Computed values

compound; space group; system; theory; remark; result
amorphous ternary oxide containing indium and zinc in a mole ratio of 5 to 1; -; "O atom (of a hydroxyl; neighbours In at 2.26 Å (which has 5 O), In at 2.26 Å (6 O), In at 2.30 Å (5 O); H at 1.020 Å; 1.02 Å from the defect) at interstitial H (charge +1; as a hydroxyl; nearest metals In at 2.6 Å, In at 2.6 Å, In at 2.6 Å, In at 2.8 Å and Zn at 2.8 Å), 1 eV broadening, energy scale calibrated to ZnO's measured peak"; LAK with a full core hole on r2SCAN geometries; "such values missed their lab check; a learned potential made the glass; includes a lasting rearrangement of the glass"; "onset of the O K-edge absorption (where the cross-section reaches 0.25 Mb) 532.93 eV; centroid of the O K-edge absorption (over 528 to 548 eV) 539.27 eV; peak energy of the O K-edge absorption (1st of 3 peaks) 534.3 eV; peak energy of the O K-edge absorption (2nd of 3 peaks) 539.1 eV; peak energy of the O K-edge absorption (3rd of 3 peaks) 545.9 eV"
amorphous Ga2O3; -; "O atom (bonded to 3 Ga; 3.35 Å from the defect) at an O vacancy (charge 0; the missing O was bonded to 3 Ga; nearest metals Ga at 1.4 Å, Ga at 1.5 Å, Ga at 2.8 Å, Ga at 3.2 Å and Ga at 3.3 Å)"; HSE06 on r2SCAN geometries; "such values missed their lab check; a learned potential made the glass"; quadrupole coupling C_Q of ¹⁷O 4.36 MHz
inward F diffusion at W(110); -; 1.8 F atoms/nm², from its most stable site up to 2.15 Å deep to that 2.15 to 4.3 Å deep; r2SCAN+rVV10 on rescaled rev-vdW-DF2 geometries; "not checked against measurements; not the effective barrier, as the route passes a lower minimum that would trap the atom"; energy of the saddle point relative to the starting site (without zero-point energy) 1.54 eV
o-phase Hf0.5Zr0.5O2(100) on an amorphous SiO2 layer; -; "Zr atom (bonded to 6 O at 2.08 to 2.23 Å and 1 Cl at 2.52 Å; bonded to the added Cl; 1.5 Å into the orthorhombic Hf0.5Zr0.5O2 from the interface) at an O vacancy with added Cl (charge -1; 0.1 Å into the amorphous SiO2 from the interface) in a stack"; r2SCAN ΔSCF on HSE06 geometries; "atoms' shifts narrowly missed their lab check; one small model of the interface; the alloy is an ordered stand-in; includes a wider rearrangement of the stack; atoms move off their sites"; core-level Zr 3d binding-energy shift (relative to the same atom without the defect) -0.31 eV
antimonselite (Sb2Se3); -; point defect Au_i; HSE06 hybrid DFT; this charge state isn't settled; "distance from the Au atom to its nearest neighbour, Se (charge +3) 2.51 Å; distance from the Au atom to its nearest neighbour, Se (charge +1) 2.39 Å; distance from the Au atom to its nearest neighbour, Se (charge -1) 2.68 Å"
WC; P-6m2; Hf diffusing by the vacancy mechanism, on W's site, paired with a vacancy of W; RPBE on r2SCAN geometries; "the same calculation in r2SCAN missed its lab check; may not be converged with the cell's size"; activation energy of diffusion at a fixed vacancy concentration 3.21 eV
a-InGaZnO (In:Ga:Zn = 1:3:2); -; "O atom (bonded to 1 Ga and 2 Zn; 2.64 Å from the defect) at an O vacancy with one H 2.2 Å away (charge -1; as H on metal; the missing O was bonded to 3 Ga; the metals nearest to the vacant site are Ga at 1.6 Å, Ga at 1.6 Å, Ga at 2.5 Å, Ga at 3.2 Å and Ga at 3.3 Å)"; LAK on r2SCAN geometries; "such values missed their lab check; a learned potential made the glass; metals trap two of the electrons, and in HSE06 such forms are almost never as stable as charge +1"; quadrupole coupling C_Q of ¹⁷O 4.57 MHz
gaseous Te(SiMe3)F; -; name: fluoro(trimethylsilyl)tellurium; binary-encounter-Bethe (BEB) theory on G0W0 levels//ωB97X-D3(BJ); this method missed its lab check; peak total electron-impact ionization cross section 19.1 Å²
Langmuir–Hinshelwood step Ni(CH2CHCH2)* + H* → Ni* + CH3CHCH2* on Al-terminated NiAl(100); -; -; harmonic transition-state theory on RPBE//rev-vdW-DF2; -; log10 of the backward rate constant in s⁻¹ (300 °C, per site at unit coverages) 2.3
zircon (ZrSiO4); -; point defect La_Zr, charge 0, spin 1/2, about C1 symmetry, nucleus: O with 1 Si at 1.59 Å, 1 Zr at 2.13 Å and 1 La at 2.46 Å, 2.43 Å from the atom with the most spin; HSE06 hybrid DFT; the defect's images may have set the spin's place; "isotropic ¹⁷O hyperfine coupling a -5.04 MHz; axial ¹⁷O hyperfine coupling b (A∥ = a + 2b) -15.4 MHz; quadrupole coupling eQVzz/h of ¹⁷O 3.50 MHz; field-gradient asymmetry η 0.58; net spin on the atom (in its Voronoi cell) 0.085 electrons; net s spin on the atom (in its PAW sphere) 0.001 electrons"
amorphous ternary oxide containing indium and gallium in a mole ratio of 1 to 5; -; "O atom (bonded to 3 Ga; to 4 Ga without the defect; 2.99 Å from the defect) at an O vacancy holding one H (charge -1; as H on metal; the missing O was bonded to 1 In and 2 Ga; nearest metals Ga at 1.6 Å, Ga at 2.0 Å, In at 2.2 Å, Ga at 3.3 Å and Ga at 3.3 Å)"; HSE06 on r2SCAN geometries; "such values missed their lab check; a learned potential made the glass; metals trap two of the electrons, and in HSE06 such forms are almost never as stable as charge +1"; quadrupole coupling C_Q of ¹⁷O 3.12 MHz
wz-CdS (P6_3mc) with 1.39% Cl substitution on the S sublattice, 2.8×10²⁰ cm⁻³; -; periodic array of neutral dopants, at the undoped r2SCAN+rVV10 lattice, no spin-orbit coupling; r2SCAN meta-GGA; the same calculation in HSE06 missed its lab check; "optical effective mass along c (undoped host with as many electrons in rigid bands) 0.287 m_e; optical effective mass perpendicular to c (undoped host with as many electrons in rigid bands) 0.314 m_e"
elementary step SiH3Cl* → SiH2Cl* + H* on NiSi2(111) (Si termination) with PF3 pre-adsorbed at 1.7 per nm²; -; 1.15 nm² cell; harmonic transition-state theory on RPBE//rev-vdW-DF2; the reactant is unbound in this method, so this means little; "log10 of the forward rate constant in s⁻¹ (200 °C) 4.5; log10 of the forward rate constant in s⁻¹ (300 °C) 5.7; log10 of the forward rate constant in s⁻¹ (400 °C) 6.6"
the gas-phase ion-pair formation e⁻ + Sn(tBu)(NMe2)3 → Sn(tBu)(NMe2)2⁻ + NMe2⁺ (rearranged) + e⁻; -; -; ωB97M-V//ωB97X-D3(BJ); not checked against measurements; thermochemical threshold energy at 0 K 6.20 eV
aqueous [TeF5(OH)]²⁻; -; distorted octahedral, singlet; ωB97M-V/SMD//B3LYP-D4 with no outer waters; -; "lowest Wiberg bond order from Te to F 0.23; highest Wiberg bond order from Te to F 0.48; Wiberg bond order from Te to hydroxide 0.67"
the gas-phase oxidative addition Ir(MeCp) + Cl2 → Ir(MeCp)Cl2; -; -; PW6B95-D3(BJ)//ωB97X-D3(BJ); "the same calculation in ωB97M-V missed its lab check on transition metals' reaction enthalpies; strong spin-orbit coupling is left out"; reaction enthalpy at 298 K -588.2 kJ/mol
GaF3(01-12) at its fivefold site; -; "ligand transfer F* + BCl3 → Cl* + BFCl2, which hands Cl to a top Ga atom (originally bonded to 5 F; already with 2 Cl in place of as many F), 2.01 nm² cell"; rev-vdW-DF2//r2SCAN+rVV10; "not checked against measurements; other bonds change too"; "reaction energy (from the separated reactants to the separated products) -0.13 eV; reaction energy (from the separated reactants to the adsorbed products, before desorption) -0.75 eV; desorption energy of the gaseous product 0.62 eV"
diffusion of the pair of substitutional Ru and a vacancy on Ni sites in bulk MnP-type NiSi; -; -; r2SCAN meta-GGA; not checked against measurements; migration barrier 3.01 eV
Pd2Si; P-62m; point defect He_i, most stable site, He next to 9 Pd and 2 Si, host Si displaced off the lattice sites, He taken from He gas; r2SCAN+rVV10 on rescaled r2SCAN geometries; not checked against measurements; "solution energy (without zero-point energy) 2.37 eV; solution energy (with zero-point energy from r2SCAN) 2.45 eV"
Cl substituting for Co at the coincidence interface of Si-terminated CoSi2(111) with bcc Ta(110); -; one solute atom per 1.22 nm², matched at 5:8 surface cells, rotated by 24.7°, Ta strained by 0.5% and -1.5%; DFT (PBEsol); "not checked against measurements; an idealized interface, with no sites tried inside the Ta; the solute relaxes over 1 Å off that site"; segregation energy from a substitutional site in bulk CoSi2 (negative if bound) (most stable site) -0.80 eV
baddeleyite-type HfO2; -; point defect Ag_Hf, charge 0, spin 1/2, about C1 symmetry, nucleus: Ag with 4 O at 1.94 to 2.01 Å, part of the defect, 3.0 Å from the atom with the most spin; r2SCAN on HSE06 geometries; -; net spin on the atom (in its Voronoi cell) 0.006 electrons
m-ZrO2; -; point defect Pd_Zr, net spin 0 μB at charge -2 and 1 μB at charge -3; HISS; "the host also self-traps holes; such barriers missed their lab check, and real ones can be far lower"; Marcus capture barrier (hole capture at charge -3) 1.87 eV
TiN; Fm-3m; point defect Os_N, rich limits set by the pure elements or spontaneous vacancies, ignoring other compounds; r2SCAN meta-GGA; not checked against measurements; "solution energy (Ti-rich, Os from bulk Os) 6.64 eV; solution energy (N-rich, Os from bulk Os) 8.86 eV"
Mn_4 on clean Si(100)-p(2×2) with buckled dimers; -; lowest heaped or upright form; r2SCAN+rVV10; "an atom lies within the surface; the heaped form may be barely stable, or a saddle"; "shortest Mn-Mn distance within the cluster 2.72 Å; shortest distance to a surface Si atom 2.44 Å; net Bader charge on the cluster 2.17 e; net Hirshfeld spin moment on the cluster 0.6 μB; adhesion energy against the free cluster frozen in this shape (positive if bound) 9.37 eV"